Simulation summary

1. hexagonal ZrHfN2 in P-6m2, No. 187: r²SCAN ρ(300 K) 19.9 uOhm cm
2. tetragonal TiMoN in I-4m2, No. 119: GGA-PBEsol V/N 11.7 Å³/atom